DFT results

With r²SCAN, we obtain for InBiSb2S6 (space group Imm2) (remark: without LO-TO splitting) a highest-frequency Γ mode without LO–TO splitting of 274 cm^-1.